First-principles data

crystal  case  functional  remark  result
gaseous Te(SiMe3)F  name: fluoro(trimethylsilyl)tellurium  binary-encounter-Bethe (BEB) theory on G0W0 levels//ωB97X-D3(BJ)  not checked against measurements  electron energy at the ionization cross section maximum 68 eV
the aqueous conversion of [Fe(C6H5O2)(H2O)4]⁺ (octahedral, quintet, ligand bound by 1 phenolic O and 1 phenolic OH, protonated at coordinated phenolic O) to [Fe(C6H5O2)(H2O)5]⁺ (octahedral, quintet, ligand bound by 1 phenolic O, protonated at phenolic O)  balanced by liquid water; ligand, in any protonation state: catecholate  r2SCAN-D4/SMD//B3LYP-D4 with no outer waters  not checked against measurements  standard free energy change ΔG° at 25 °C 5.8 kJ mol⁻¹
zircon-type HfSiO4  La–Si complex (La_Hf–Si_Hf), in its lowest form at each charge  HSE06  the supercell may bias an open shell's anisotropy; not checked against measurements  ε(-1/-2) − E_VBM at ΔV/V = -1.5% (hydrostatic) 5.689 eV; ε(-1/-2) − E_VBM at ΔV/V = +1.5% (hydrostatic) 5.153 eV; (-1/-2) charge transition level above the VBM at +2% biaxial strain in the (001) plane 4.936 eV; ε(-1/-2) − E_VBM for the lowest-energy orientation under [100] uniaxial stress at -1% strain 5.654 eV; ε(-1/-2) − E_VBM for the lowest-energy orientation under [100] uniaxial stress at +1% strain 5.412 eV
substitutional Rh at the Si site 2.1 Å below the Ru/Si-terminated CsCl-type RuSi(110) surface  -  BEEF-vdW on rescaled rev-vdW-DF2 geometries  the same calculation in rev-vdW-DF2 missed its lab check on pure metals  substitution energy E_sub (Rh on the Si site, elemental solid reference states) 1.95 eV; impurity segregation energy, E(this site) − E(same site type 4.2 Å deep) -0.20 eV